First-principles data

gaseous GeOI2, name: diiodooxogermanium by G0W0@ωB97X-D3(BJ)//ωB97X-D3(BJ) → binding energy of occupied level 1, counted from the highest, with levels of like energy grouped 10.2 eV, binding energy of occupied level 2, counted from the highest, with levels of like energy grouped 10.5 eV, binding energy of occupied level 3, counted from the highest, with levels of like energy grouped 10.5 eV, binding energy of occupied level 4, counted from the highest, with levels of like energy grouped 10.8 eV, binding energy of occupied level 5, counted from the highest, with levels of like energy grouped 11.0 eV, binding energy of occupied level 6, counted from the highest, with levels of like energy grouped 11.9 eV
MoSi₂(101̄1) surface reaction SiI₃* → SiI₂* + I* (hexagonal crystal structure, Si-terminated slab) by harmonic transition-state theory on rev-vdW-DF2 (remark: this method missed its lab check on barriers; the surface itself rearranges; further bonds break past the saddle) → base-10 logarithm of the per-site reverse rate constant in s⁻¹ at 300 °C and unit coverages 6.2
antiferrodistortive STO, substitutional Pt impurity at the Ti site (Pt_{Ti}), charge -1, spin 1/2, about C1 symmetry, nucleus: Ti with 6 O at 1.81 to 2.06 Å, 3.94 Å from the atom with the most spin by HSE06 hybrid DFT (remark: some of the distortion may be the host's own) → Voronoi spin population of the atom 0.049 electrons, spin-up minus spin-down s occupation in the atom's PAW sphere 0.003 electrons, spin-up minus spin-down p occupation in the atom's PAW sphere 0.005 electrons, d-orbital spin population in the atom's PAW sphere 0.051 electrons
c-Ge (Fd-3m) containing 1.4×10²¹ V atoms per cm³ on lattice sites (3.12 at.%), periodic neutral impurities, r2SCAN lattice of the undoped host, spin-orbit coupling neglected, conduction band minimum taken at the L point by r2SCAN meta-GGA (remark: not checked against measurements) → mean energy of the majority-spin V d level in the valence band relative to the VBM -0.66 eV, bottom of the majority-spin V d level in the valence band (above the valence band edge) -1.25 eV, E_top of the majority-spin V d valence-band level, E − E_VBM -0.40 eV, electron occupancy of the resonant majority-spin V d level in the valence band 100 %, share on V of the majority-spin V d level in the valence band 53 %